crystal; space group; theory; mass per unit volume [g/cm^3]; decomposition energy (negative if stable) [meV/atom]; cohesion energy [eV atom⁻¹]
BiCl6Lu; R-3; r2SCAN+rVV10; 4.57; 21; 3.75